Relaxed structures from a DFT study of W(NtBu)2(NMe2)2 adsorbed on bare Cu2O(111)

They can include metastable forms and reference structures, such as a clean host or a free molecule. Learned potentials proposed many of the starting structures, and made any amorphous part.

A slab (C12Cu64H30N4O32W), relaxed in r2SCAN+rVV10 with the first 48 atoms held:
143
Lattice="11.9648 0 0 -5.9824 10.3618 0 0 0 33" pbc="T T F"
O 3.5 1.739 5
O 9.482 1.739 5
O 0.509 6.92 5
O 6.491 6.92 5
Cu -1.04 2.603 5.627
Cu 4.942 2.603 5.627
Cu -4.031 7.784 5.627
Cu 1.951 7.784 5.627
Cu 3.378 0.077 5.687
Cu 9.361 0.077 5.687
Cu 2.124 2.662 5.716
Cu 8.107 2.662 5.716
Cu 0.387 5.258 5.687
Cu 6.369 5.258 5.687
Cu -0.867 7.843 5.716
Cu 5.116 7.843 5.716
O 0.505 3.472 6.111
O 6.487 3.472 6.111
O -2.486 8.653 6.111
O 3.496 8.653 6.111
Cu -2.011 4.684 6.224
Cu 3.971 4.684 6.224
Cu -5.002 9.865 6.224
Cu 0.98 9.865 6.224
O -0.15 0.395 7.472
O 5.833 0.395 7.472
O -3.141 5.576 7.472
O 2.841 5.576 7.472
Cu 0.05 3.676 7.914
Cu 6.032 3.676 7.914
Cu -2.941 8.857 7.914
Cu 3.041 8.857 7.914
Cu 1.334 1.229 8.211
Cu 4.325 1.218 8.158
Cu 7.316 1.229 8.211
Cu 10.307 1.218 8.158
Cu -1.658 6.41 8.211
Cu 1.334 6.399 8.158
Cu 4.325 6.41 8.211
Cu 7.316 6.399 8.158
Cu 2.772 3.872 8.253
Cu 8.754 3.872 8.253
Cu -0.219 9.053 8.253
Cu 5.763 9.053 8.253
O 2.842 2.11 8.836
O 8.824 2.11 8.836
O -0.149 7.291 8.836
O 5.833 7.291 8.836
O -0.194 4.016 9.729
O -3.321 8.906 9.734
O 5.79 3.805 9.756
O 2.79 8.982 9.759
Cu 1.235 9.84 10.317
Cu -4.735 9.956 10.324
Cu 4.263 9.955 10.342
Cu 5.714 2.058 10.385
Cu -1.821 9.769 10.42
Cu -0.182 2.308 10.453
Cu 4.3 4.633 10.51
Cu 7.288 4.614 10.531
Cu -1.702 4.77 10.512
Cu 1.333 4.775 10.477
Cu -3.265 7.212 10.51
Cu 2.841 7.278 10.506
Cu -0.154 7.451 10.639
Cu 2.743 2.006 10.659
Cu 8.941 2.092 10.662
Cu 5.775 7.035 10.657
O 5.672 0.306 10.987
O -0.239 0.542 10.957
O 2.847 5.56 11.224
O 8.743 5.515 11.283
O -0.136 7.594 12.449
O 2.621 1.905 12.485
O 9.132 2.058 12.493
Cu -0.105 5.702 12.509
O 5.711 6.779 12.492
Cu 5.861 9.815 12.493
Cu 6.67 0.358 12.606
Cu 1.212 3.093 12.73
Cu -1.376 3.189 12.731
Cu -1.878 8.175 12.702
Cu 2.457 0.09 12.794
Cu 4.314 2.618 12.763
Cu 5.785 4.976 12.84
Cu 1.505 8.346 12.847
Cu 9.096 0.268 12.934
Cu 7.425 2.672 12.852
Cu 7.153 7.832 12.924
Cu 4.346 7.941 12.914
Cu 2.484 5.409 13.043
Cu -2.651 5.477 13.065
O 5.849 3.282 13.463
O -3.406 8.786 13.483
O -0.046 4.158 13.646
O 3.036 8.96 13.609
H -0.098 9.634 14.447
N 2.139 5.191 14.929
N -2.191 5.286 14.942
H 1.933 3.064 14.972
H 9.874 3.152 14.963
H 3.609 3.648 15.045
H 8.231 3.815 15.096
H -1.698 9.271 15.128
W -0.013 5.452 15.328
H 2.813 7.166 15.287
C 2.58 3.847 15.371
C 9.279 3.962 15.39
H 4.064 5.914 15.436
H -2.733 7.294 15.355
C -0.671 9.536 15.385
H 7.905 6.128 15.487
C 3.011 6.156 15.633
N 0.02 7.193 15.635
C -2.991 6.288 15.679
H 2.009 9.068 15.705
H 5.31 0.15 15.877
C -0.012 8.487 16.288
H 2.542 3.79 16.465
H 9.348 3.89 16.481
C 1.414 8.95 16.612
H 2.85 6.109 16.717
H -2.824 6.193 16.759
N -0.032 4.616 16.867
H 1.361 9.918 17.116
H 1.911 8.243 17.277
H -1.833 8.092 17.418
C -0.802 8.39 17.6
H -0.717 2.247 17.88
H 1.044 2.39 17.882
H -0.807 9.361 18.101
C 0.002 4.256 18.261
H -0.336 7.661 18.263
C 0.13 2.732 18.368
H -2.157 4.217 18.521
H 2.138 4.589 18.492
H -1.419 5.793 18.842
H 1.145 6.017 18.814
C -1.288 4.717 18.95
C 1.202 4.934 18.933
H 0.155 2.423 19.415
H -1.246 4.474 20.014
H 1.218 4.698 19.999

A slab (C12Cu64H30N4O32W), relaxed in r2SCAN+rVV10 with the first 48 atoms held:
143
Lattice="11.9648 0 0 -5.9824 10.3618 0 0 0 33" pbc="T T F"
O 3.5 1.739 5
O 9.482 1.739 5
O 0.509 6.92 5
O 6.491 6.92 5
Cu -1.04 2.603 5.627
Cu 4.942 2.603 5.627
Cu -4.031 7.784 5.627
Cu 1.951 7.784 5.627
Cu 3.378 0.077 5.687
Cu 9.361 0.077 5.687
Cu 2.124 2.662 5.716
Cu 8.107 2.662 5.716
Cu 0.387 5.258 5.687
Cu 6.369 5.258 5.687
Cu -0.867 7.843 5.716
Cu 5.116 7.843 5.716
O 0.505 3.472 6.111
O 6.487 3.472 6.111
O -2.486 8.653 6.111
O 3.496 8.653 6.111
Cu -2.011 4.684 6.224
Cu 3.971 4.684 6.224
Cu -5.002 9.865 6.224
Cu 0.98 9.865 6.224
O -0.15 0.395 7.472
O 5.833 0.395 7.472
O -3.141 5.576 7.472
O 2.841 5.576 7.472
Cu 0.05 3.676 7.914
Cu 6.032 3.676 7.914
Cu -2.941 8.857 7.914
Cu 3.041 8.857 7.914
Cu 1.334 1.229 8.211
Cu 4.325 1.218 8.158
Cu 7.316 1.229 8.211
Cu 10.307 1.218 8.158
Cu -1.658 6.41 8.211
Cu 1.334 6.399 8.158
Cu 4.325 6.41 8.211
Cu 7.316 6.399 8.158
Cu 2.772 3.872 8.253
Cu 8.754 3.872 8.253
Cu -0.219 9.053 8.253
Cu 5.763 9.053 8.253
O 2.842 2.11 8.836
O 8.824 2.11 8.836
O -0.149 7.291 8.836
O 5.833 7.291 8.836
O -0.195 4.014 9.729
O -3.321 8.905 9.734
O 5.789 3.805 9.756
O 2.789 8.981 9.759
Cu 1.234 9.839 10.317
Cu -4.735 9.954 10.324
Cu 4.262 9.953 10.342
Cu 5.713 2.058 10.385
Cu -1.822 9.768 10.421
Cu -0.183 2.306 10.453
Cu 4.299 4.633 10.51
Cu 7.287 4.613 10.531
Cu -1.703 4.769 10.512
Cu 1.332 4.774 10.477
Cu -3.265 7.211 10.51
Cu 2.839 7.277 10.506
Cu -0.155 7.45 10.639
Cu 2.742 2.003 10.659
Cu 8.94 2.089 10.661
Cu 5.774 7.036 10.657
O 5.671 0.306 10.987
O -0.24 0.539 10.957
O 2.846 5.56 11.224
O 8.742 5.514 11.283
O -0.138 7.593 12.45
O 2.621 1.899 12.485
O 9.13 2.051 12.493
Cu -0.107 5.702 12.51
O 5.707 6.778 12.492
Cu 5.858 9.812 12.493
Cu 6.67 0.353 12.606
Cu 1.212 3.087 12.73
Cu -1.377 3.183 12.728
Cu -1.88 8.173 12.706
Cu 2.456 0.085 12.796
Cu 4.314 2.615 12.763
Cu 5.783 4.974 12.839
Cu 9.095 0.262 12.938
Cu 7.424 2.667 12.85
Cu 7.15 7.829 12.925
Cu 4.343 7.939 12.918
Cu 1.502 8.344 12.854
Cu 2.481 5.406 13.044
Cu -2.654 5.468 13.065
O 5.848 3.28 13.461
O -3.409 8.782 13.486
O -0.048 4.154 13.641
O 3.033 8.956 13.616
H -0.112 9.629 14.466
N 2.135 5.187 14.929
N -2.196 5.272 14.941
H 1.936 3.058 14.969
H 9.872 3.138 14.958
H 3.61 3.648 15.045
H 8.229 3.799 15.092
H -1.711 9.255 15.141
W -0.018 5.441 15.328
H 2.803 7.163 15.29
C 2.581 3.844 15.37
C 9.276 3.947 15.386
H 4.058 5.915 15.437
H -2.742 7.278 15.359
C -0.686 9.523 15.402
H 7.897 6.109 15.487
C 3.005 6.153 15.634
N 0.01 7.18 15.642
C -2.998 6.271 15.68
H 1.994 9.059 15.72
H 5.289 0.134 15.9
C -0.025 8.471 16.301
H 2.542 3.786 16.464
H 9.345 3.873 16.477
C 1.399 8.937 16.627
H 2.843 6.104 16.718
H -2.832 6.174 16.76
N -0.035 4.597 16.863
H 1.343 9.903 17.134
H 1.898 8.229 17.29
H -1.849 8.073 17.427
C -0.816 8.366 17.612
H -0.692 2.211 17.855
H 1.068 2.375 17.859
H -0.819 9.333 18.121
C 0.149 2.702 18.347
C 0.003 4.226 18.254
H -0.354 7.63 18.27
H -2.156 4.156 18.514
H 2.135 4.583 18.489
H -1.438 5.74 18.847
H 1.123 5.995 18.824
C -1.294 4.664 18.946
C 1.194 4.912 18.933
H 0.177 2.384 19.392
H -1.248 4.413 20.008
H 1.212 4.667 19.997

A slab (C12Cu64H30N4O32W), relaxed in r2SCAN+rVV10 with the first 48 atoms held:
143
Lattice="11.9648 0 0 -5.9824 10.3618 0 0 0 33" pbc="T T F"
O 3.5 1.739 5
O 9.482 1.739 5
O 0.509 6.92 5
O 6.491 6.92 5
Cu -1.04 2.603 5.627
Cu 4.942 2.603 5.627
Cu -4.031 7.784 5.627
Cu 1.951 7.784 5.627
Cu 3.378 0.077 5.687
Cu 9.361 0.077 5.687
Cu 2.124 2.662 5.716
Cu 8.107 2.662 5.716
Cu 0.387 5.258 5.687
Cu 6.369 5.258 5.687
Cu -0.867 7.843 5.716
Cu 5.116 7.843 5.716
O 0.505 3.472 6.111
O 6.487 3.472 6.111
O -2.486 8.653 6.111
O 3.496 8.653 6.111
Cu -2.011 4.684 6.224
Cu 3.971 4.684 6.224
Cu -5.002 9.865 6.224
Cu 0.98 9.865 6.224
O -0.15 0.395 7.472
O 5.833 0.395 7.472
O -3.141 5.576 7.472
O 2.841 5.576 7.472
Cu 0.05 3.676 7.914
Cu 6.032 3.676 7.914
Cu -2.941 8.857 7.914
Cu 3.041 8.857 7.914
Cu 1.334 1.229 8.211
Cu 4.325 1.218 8.158
Cu 7.316 1.229 8.211
Cu 10.307 1.218 8.158
Cu -1.658 6.41 8.211
Cu 1.334 6.399 8.158
Cu 4.325 6.41 8.211
Cu 7.316 6.399 8.158
Cu 2.772 3.872 8.253
Cu 8.754 3.872 8.253
Cu -0.219 9.053 8.253
Cu 5.763 9.053 8.253
O 2.842 2.11 8.836
O 8.824 2.11 8.836
O -0.149 7.291 8.836
O 5.833 7.291 8.836
O 5.713 3.95 9.727
O -3.221 9.099 9.736
O -0.233 3.692 9.758
O 2.755 8.833 9.757
Cu -1.699 4.668 10.338
Cu 1.32 9.857 10.331
Cu -1.694 9.979 10.332
Cu 5.777 2.223 10.402
Cu 7.237 4.802 10.353
Cu -3.193 7.376 10.407
Cu -0.255 1.973 10.471
Cu 1.248 4.52 10.527
Cu 4.215 4.702 10.547
Cu 2.715 7.136 10.549
Cu 4.215 9.715 10.514
Cu -4.74 9.842 10.505
Cu 2.93 2.03 10.647
Cu -0.246 7.036 10.645
Cu 8.747 1.878 10.651
Cu 5.771 7.304 10.667
O 5.838 0.463 10.945
O -3.172 5.621 10.957
O 11.672 0.264 11.204
O 2.674 5.427 11.312
O 8.65 1.66 12.479
O 3.005 1.95 12.464
Cu 1.251 2.672 12.513
Cu 8.919 4.62 12.548
O -0.379 6.68 12.45
O 5.774 7.349 12.504
Cu -0.22 9.683 12.456
Cu 4.505 3.009 12.694
Cu 3.037 0.131 12.789
Cu -0.455 4.861 12.829
Cu 5.935 5.538 12.789
Cu 4.091 8.024 12.826
Cu -4.568 8.173 12.781
Cu 2.443 10.215 12.843
Cu 7.302 2.843 12.856
Cu 1.105 7.691 12.914
Cu -1.731 7.833 12.896
Cu -0.137 0.462 13.043
Cu 10.197 2.568 12.96
Cu 2.261 4.967 13.074
O 5.94 3.858 13.423
O -3.062 8.846 13.525
O 2.533 8.561 13.575
O -0.178 3.223 13.697
H 4.812 0.784 14.496
N -0.127 0.768 14.944
N 1.889 4.598 14.941
H -0.046 5.5 15.041
H 9.817 0.092 15.081
H 10.003 1.861 15.108
H 5.223 2.368 15.184
H 1.311 6.642 15.175
H -4.601 9.668 15.197
W 1.051 2.582 15.348
H 3.939 4.152 15.263
C 10.447 0.917 15.435
C 4.984 1.333 15.431
C 0.96 5.638 15.446
H 3.523 5.872 15.409
H 5.703 9.059 15.355
C 3.183 4.849 15.619
C -5.591 9.898 15.578
N 2.584 1.779 15.687
H -2.602 9.522 15.762
H 5.852 0.887 15.925
C 3.755 1.226 16.34
H 10.444 0.914 16.531
H 0.893 5.576 16.537
H 3.073 4.746 16.705
H -5.542 10.016 16.667
C -2.454 10.107 16.67
N 0.296 2.977 16.877
H -1.569 9.727 17.186
H -3.316 9.98 17.327
H 4.229 3.039 17.451
C 4.031 1.985 17.644
H 9.812 2.874 17.944
H -1.57 4.543 17.948
H 4.904 1.558 18.142
H 3.177 1.906 18.318
C -0.017 3.069 18.281
C -1.46 3.567 18.423
H 11.385 0.98 18.498
H 0.811 5.06 18.563
H 1.137 1.298 18.779
H 1.976 3.751 18.814
C 0.129 1.687 18.93
C 0.94 4.054 18.963
H -1.73 3.658 19.478
H -0.064 1.754 20.003
H 0.734 4.087 20.035

A slab (C12Cu64H30N4O32W), relaxed in r2SCAN+rVV10 with the first 48 atoms held:
143
Lattice="11.9648 0 0 -5.9824 10.3618 0 0 0 33" pbc="T T F"
O 3.5 1.739 5
O 9.482 1.739 5
O 0.509 6.92 5
O 6.491 6.92 5
Cu -1.04 2.603 5.627
Cu 4.942 2.603 5.627
Cu -4.031 7.784 5.627
Cu 1.951 7.784 5.627
Cu 3.378 0.077 5.687
Cu 9.361 0.077 5.687
Cu 2.124 2.662 5.716
Cu 8.107 2.662 5.716
Cu 0.387 5.258 5.687
Cu 6.369 5.258 5.687
Cu -0.867 7.843 5.716
Cu 5.116 7.843 5.716
O 0.505 3.472 6.111
O 6.487 3.472 6.111
O -2.486 8.653 6.111
O 3.496 8.653 6.111
Cu -2.011 4.684 6.224
Cu 3.971 4.684 6.224
Cu -5.002 9.865 6.224
Cu 0.98 9.865 6.224
O -0.15 0.395 7.472
O 5.833 0.395 7.472
O -3.141 5.576 7.472
O 2.841 5.576 7.472
Cu 0.05 3.676 7.914
Cu 6.032 3.676 7.914
Cu -2.941 8.857 7.914
Cu 3.041 8.857 7.914
Cu 1.334 1.229 8.211
Cu 4.325 1.218 8.158
Cu 7.316 1.229 8.211
Cu 10.307 1.218 8.158
Cu -1.658 6.41 8.211
Cu 1.334 6.399 8.158
Cu 4.325 6.41 8.211
Cu 7.316 6.399 8.158
Cu 2.772 3.872 8.253
Cu 8.754 3.872 8.253
Cu -0.219 9.053 8.253
Cu 5.763 9.053 8.253
O 2.842 2.11 8.836
O 8.824 2.11 8.836
O -0.149 7.291 8.836
O 5.833 7.291 8.836
O -3.256 9.178 9.724
O -0.235 3.738 9.758
O 5.735 3.828 9.754
O 2.78 8.918 9.757
Cu 7.256 4.739 10.322
Cu -1.696 4.717 10.352
Cu 2.768 7.178 10.421
Cu -3.213 7.447 10.393
Cu 1.289 9.803 10.435
Cu -1.72 9.958 10.419
Cu -0.258 2.048 10.55
Cu 5.771 2.112 10.458
Cu 1.238 4.613 10.492
Cu 4.245 4.65 10.505
Cu 4.265 9.807 10.457
Cu -4.755 9.934 10.527
Cu -0.329 7.192 10.645
Cu 5.973 7.154 10.645
Cu 8.747 1.986 10.651
Cu 2.779 2.189 10.659
O -3.196 5.672 10.895
O 5.812 0.373 11.108
O 2.731 5.482 11.194
O 11.671 0.333 11.282
O 8.678 1.824 12.478
O 2.746 2.315 12.488
O 6.082 7.029 12.476
O -0.459 7.151 12.473
Cu 8.685 4.774 12.559
Cu 4.416 7.81 12.581
Cu 1.164 8.034 12.613
Cu 2.643 10.357 12.621
Cu 2.814 0.518 12.836
Cu 1.111 3.08 12.842
Cu -0.558 5.333 12.826
Cu -4.499 8.209 12.766
Cu -1.857 8.274 12.819
Cu 10.157 2.838 12.91
Cu 4.399 3.002 12.889
Cu 6.109 5.25 12.929
Cu 5.568 0.167 12.958
Cu 7.252 2.828 13.002
Cu 2.619 5.887 13.004
Cu 5.201 10.271 13.029
O 2.851 8.6 13.18
O -3.21 9.226 13.532
O -0.4 3.706 13.605
O 5.85 3.657 13.743
H -0.867 9.906 14.629
H 6.165 1.093 14.671
N 2.601 6.382 14.881
N 4.729 9.897 14.886
H 0.501 6.663 15.003
H 9.515 1.276 15.099
H 6.222 8.395 15.113
C 5.597 0.342 15.25
H 3.377 4.427 15.169
H 4.599 5.7 15.18
H -5.128 10.048 15.157
H 1.039 5.005 15.312
W 3.104 8.475 15.282
H -0.721 1.533 15.395
C 10.411 0.835 15.539
C 3.582 5.455 15.492
C 1.279 6.061 15.474
N 1.606 9.378 15.51
C 6.004 9.407 15.466
H 4.771 0.871 15.73
C 0.554 10.011 16.256
H -0.684 8.232 16.36
H 10.246 0.699 16.615
H 7.652 1.469 16.644
H 3.524 5.499 16.584
H 1.282 6.265 16.551
H 5.949 9.392 16.557
N 3.732 8.101 16.893
C -0.241 8.963 17.038
C 7.115 0.703 17.203
H -1.046 9.441 17.601
H 6.248 7.485 17.709
H 0.414 8.439 17.736
H 6.315 1.185 17.77
H 5.273 6.014 17.763
H 7.806 0.23 17.902
C 5.443 6.978 18.242
C 4.166 7.831 18.237
H 2.813 6.142 18.505
H 5.252 9.707 18.491
C 3.047 7.092 18.985
H 2.141 7.7 19.006
C 4.439 9.156 18.964
H 3.549 9.786 18.961
H 5.769 6.8 19.269
H 3.354 6.891 20.014
H 4.72 8.957 20

The free adsorbate (C12H30N4W), relaxed in r2SCAN+rVV10:
47
C12H30N4W
W -0.019 -0.338 -0.706
C 1.472 3.123 0.35
C 0.014 2.724 0.093
C -0.635 3.711 -0.884
C -0.764 2.712 1.412
N -0.01 1.416 -0.498
H 2.035 3.119 -0.585
H 1.939 2.413 1.035
H 1.527 4.122 0.787
H -1.672 3.428 -1.073
H -0.62 4.724 -0.477
H -0.098 3.71 -1.835
H -0.303 2.015 2.113
H -1.794 2.394 1.24
H -0.775 3.707 1.865
C 1.178 -0.963 2.852
C 0.013 -1.675 2.157
C 0.198 -3.194 2.257
C -1.315 -1.268 2.804
N -0.009 -1.308 0.768
H 2.123 -1.236 2.379
H 1.057 0.119 2.774
H 1.224 -1.236 3.909
H -0.62 -3.709 1.751
H 1.137 -3.493 1.788
H 0.215 -3.512 3.302
H -1.454 -0.188 2.727
H -1.333 -1.551 3.859
H -2.147 -1.758 2.297
C -2.352 -2.061 -1.581
N -1.66 -0.79 -1.688
C -2.331 0.111 -2.605
H -2.38 -2.579 -2.55
H -1.855 -2.707 -0.86
H -3.391 -1.911 -1.257
H -2.365 -0.309 -3.62
H -1.816 1.069 -2.647
H -3.369 0.288 -2.288
C 2.268 0.082 -2.642
N 1.605 -0.807 -1.707
C 2.29 -2.082 -1.602
H 3.313 0.25 -2.344
H 1.762 1.045 -2.68
H 2.279 -0.344 -3.654
H 1.799 -2.72 -0.871
H 3.335 -1.937 -1.294
H 2.302 -2.605 -2.568

A slab (C12Cu64H30N4O32W), relaxed in r2SCAN+rVV10 with the first 48 atoms held:
143
Lattice="11.9648 0 0 -5.9824 10.3618 0 0 0 33" pbc="T T F"
O 3.5 1.739 5
O 9.482 1.739 5
O 0.509 6.92 5
O 6.491 6.92 5
Cu -1.04 2.603 5.627
Cu 4.942 2.603 5.627
Cu -4.031 7.784 5.627
Cu 1.951 7.784 5.627
Cu 3.378 0.077 5.687
Cu 9.361 0.077 5.687
Cu 2.124 2.662 5.716
Cu 8.107 2.662 5.716
Cu 0.387 5.258 5.687
Cu 6.369 5.258 5.687
Cu -0.867 7.843 5.716
Cu 5.116 7.843 5.716
O 0.505 3.472 6.111
O 6.487 3.472 6.111
O -2.486 8.653 6.111
O 3.496 8.653 6.111
Cu -2.011 4.684 6.224
Cu 3.971 4.684 6.224
Cu -5.002 9.865 6.224
Cu 0.98 9.865 6.224
O -0.15 0.395 7.472
O 5.833 0.395 7.472
O -3.141 5.576 7.472
O 2.841 5.576 7.472
Cu 0.05 3.676 7.914
Cu 6.032 3.676 7.914
Cu -2.941 8.857 7.914
Cu 3.041 8.857 7.914
Cu 1.334 1.229 8.211
Cu 4.325 1.218 8.158
Cu 7.316 1.229 8.211
Cu 10.307 1.218 8.158
Cu -1.658 6.41 8.211
Cu 1.334 6.399 8.158
Cu 4.325 6.41 8.211
Cu 7.316 6.399 8.158
Cu 2.772 3.872 8.253
Cu 8.754 3.872 8.253
Cu -0.219 9.053 8.253
Cu 5.763 9.053 8.253
O 2.842 2.11 8.836
O 8.824 2.11 8.836
O -0.149 7.291 8.836
O 5.833 7.291 8.836
O -0.357 3.711 9.73
O 5.807 3.98 9.737
O -3.174 8.991 9.758
O 2.811 9.011 9.76
Cu 4.204 4.702 10.329
Cu 1.3 9.95 10.307
Cu 5.812 2.257 10.433
Cu 1.132 4.567 10.438
Cu 2.717 7.256 10.355
Cu -1.699 9.946 10.374
Cu -0.25 2.015 10.486
Cu -1.759 4.648 10.513
Cu 7.31 4.777 10.502
Cu -3.117 7.298 10.547
Cu 4.314 9.827 10.5
Cu -4.628 9.882 10.512
Cu 8.653 1.974 10.634
Cu 2.872 2.192 10.661
Cu -0.097 7.151 10.659
Cu 5.994 7.412 10.663
O 5.783 0.495 10.98
O 2.632 5.5 10.96
O -0.176 0.311 11.229
O -3.166 5.585 11.288
O 8.535 1.865 12.445
O 2.905 2.332 12.488
Cu 10.185 2.781 12.527
Cu 3.624 5.924 12.51
O 0.024 6.987 12.489
O 6.166 7.579 12.501
Cu 0.26 9.955 12.589
Cu 1.171 2.966 12.712
Cu 7.17 3.087 12.722
Cu -0.213 5.157 12.711
Cu 3.114 0.504 12.753
Cu 4.389 3.385 12.809
Cu -1.371 8.149 12.843
Cu -4.198 8.416 12.84
Cu 8.697 0.077 12.871
Cu 5.99 5.804 12.937
Cu 4.482 8.18 12.934
Cu -0.193 0.706 13.048
Cu 1.551 7.91 12.952
Cu -2.828 5.117 13.069
O 5.888 4.113 13.507
O -2.693 9.203 13.454
O -0.388 3.518 13.617
O 2.952 8.811 13.64
H 6.808 0.87 14.545
N -0.153 1.127 14.931
H 1.587 2.37 14.945
N -2.405 4.829 14.942
H -0.507 5.811 14.936
H 1.92 0.628 15.03
H -1.902 6.902 15.076
H 6.368 2.446 15.231
W -1.45 2.864 15.331
H 4.461 9.92 15.314
C 1.236 1.421 15.356
H 7.556 4.296 15.385
C -1.502 5.924 15.373
C 6.645 1.421 15.484
H 7.902 6.03 15.499
H 6.173 9.465 15.45
C 5.438 10.256 15.648
N 9.028 1.967 15.661
C 8.3 5.026 15.694
H 2.4 9.678 15.749
H 5.807 0.951 16.004
C 7.908 1.36 16.351
H 1.277 1.492 16.449
H -1.394 5.908 16.462
H 11.391 0.067 16.731
C 2.231 10.251 16.662
H 8.479 4.938 16.772
N -0.716 3.315 16.855
H 1.375 9.819 17.185
H 3.107 10.165 17.307
H 7.395 3.139 17.5
C 7.653 2.095 17.673
H 1.786 3.556 17.759
H 1.005 5.142 17.752
H 6.829 1.62 18.21
C -0.332 3.505 18.231
H 8.544 2.052 18.3
C 1.045 4.179 18.262
H 0.484 1.504 18.478
H -1.395 5.386 18.492
H 10.729 1.638 18.872
C -0.271 2.144 18.935
H 9.61 3.952 18.887
C -1.36 4.394 18.942
H 1.368 4.342 19.293
H -0.014 2.279 19.988
H -1.084 4.506 19.993

A slab (C12Cu64H30N4O32W), relaxed in r2SCAN+rVV10 with the first 48 atoms held:
143
Lattice="11.9648 0 0 -5.9824 10.3618 0 0 0 33" pbc="T T F"
O 3.5 1.739 5
O 9.482 1.739 5
O 0.509 6.92 5
O 6.491 6.92 5
Cu -1.04 2.603 5.627
Cu 4.942 2.603 5.627
Cu -4.031 7.784 5.627
Cu 1.951 7.784 5.627
Cu 3.378 0.077 5.687
Cu 9.361 0.077 5.687
Cu 2.124 2.662 5.716
Cu 8.107 2.662 5.716
Cu 0.387 5.258 5.687
Cu 6.369 5.258 5.687
Cu -0.867 7.843 5.716
Cu 5.116 7.843 5.716
O 0.505 3.472 6.111
O 6.487 3.472 6.111
O -2.486 8.653 6.111
O 3.496 8.653 6.111
Cu -2.011 4.684 6.224
Cu 3.971 4.684 6.224
Cu -5.002 9.865 6.224
Cu 0.98 9.865 6.224
O -0.15 0.395 7.472
O 5.833 0.395 7.472
O -3.141 5.576 7.472
O 2.841 5.576 7.472
Cu 0.05 3.676 7.914
Cu 6.032 3.676 7.914
Cu -2.941 8.857 7.914
Cu 3.041 8.857 7.914
Cu 1.334 1.229 8.211
Cu 4.325 1.218 8.158
Cu 7.316 1.229 8.211
Cu 10.307 1.218 8.158
Cu -1.658 6.41 8.211
Cu 1.334 6.399 8.158
Cu 4.325 6.41 8.211
Cu 7.316 6.399 8.158
Cu 2.772 3.872 8.253
Cu 8.754 3.872 8.253
Cu -0.219 9.053 8.253
Cu 5.763 9.053 8.253
O 2.842 2.11 8.836
O 8.824 2.11 8.836
O -0.149 7.291 8.836
O 5.833 7.291 8.836
O -3.292 9.065 9.739
O 2.688 9.107 9.729
O -0.124 3.731 9.763
O 5.718 3.817 9.754
Cu 7.267 4.687 10.312
Cu -3.191 7.312 10.346
Cu -1.609 4.63 10.409
Cu 1.329 4.681 10.428
Cu 4.253 4.726 10.437
Cu 2.708 7.378 10.431
Cu 4.211 9.922 10.438
Cu 1.177 9.953 10.416
Cu -0.199 2.044 10.538
Cu 5.699 2.122 10.521
Cu -4.773 9.881 10.533
Cu -1.793 9.884 10.483
Cu 8.726 2.342 10.64
Cu -0.302 7.171 10.647
Cu 2.855 2.018 10.658
Cu 5.693 7.303 10.653
O -3.138 5.537 10.892
O 2.781 5.644 11.094
O 5.672 0.393 11.208
O 11.671 0.341 11.275
O 2.919 1.955 12.49
O 8.617 2.539 12.467
O -0.387 7.104 12.477
O 5.5 7.378 12.479
Cu 8.505 0.706 12.593
Cu 7.987 5.852 12.556
Cu 1.156 8.123 12.588
Cu 3.908 8.28 12.602
Cu 2.803 0.153 12.841
Cu -1.616 3.099 12.762
Cu -0.162 5.319 12.806
Cu -2.004 7.952 12.804
Cu 1.395 2.903 12.853
Cu 4.298 3.086 12.914
Cu 7.091 3.44 12.946
Cu 2.536 5.295 12.933
Cu 7.133 8.126 12.896
Cu 5.956 0.025 13.008
Cu 11.044 0.198 13.026
Cu 5.591 5.645 13.034
O 2.475 9.311 13.171
O -0.077 3.67 13.53
O -3.354 8.879 13.579
O 5.588 4.015 13.775
H 3.355 5.377 14.569
H 1.515 5.516 14.807
N 0.419 10.106 14.881
N 4.518 10.336 14.89
H -0.31 8.119 15.034
H 6.747 1.831 15.146
H 5.521 8.474 15.067
H 5.048 1.354 15.179
H -0.364 1.775 15.178
H 9.849 1.983 15.173
C 2.498 5.409 15.29
H -1.528 9.371 15.329
W 2.51 9.555 15.277
H -5.421 9.893 15.362
C 6.058 1.054 15.485
C 10.657 1.32 15.494
N 2.655 7.808 15.486
C -0.48 9.095 15.491
C 5.545 9.467 15.516
H 2.511 4.445 15.803
H 4.913 6.438 16.034
C 2.757 6.59 16.244
H 6.093 1.001 16.576
H 10.639 1.249 16.585
H -0.294 9.02 16.57
H 5.368 9.372 16.594
C 4.165 6.454 16.829
H 0.706 6.658 16.949
N 2.448 10.258 16.899
H 4.249 5.522 17.392
C 1.712 6.567 17.361
H 4.381 7.29 17.497
H 7.523 2.311 17.744
H 9.285 2.326 17.845
H 1.775 5.635 17.926
H 1.886 7.401 18.041
C 8.388 0.38 18.252
C 8.379 1.916 18.291
H 6.221 0.247 18.483
H 10.539 0.211 18.546
H 1.102 9.13 18.92
H 3.647 9.12 18.988
C 1.142 10.219 18.953
C 3.635 10.211 19.004
H 8.319 2.263 19.324
H 7.127 0.172 19.998
H 9.596 0.184 20.043
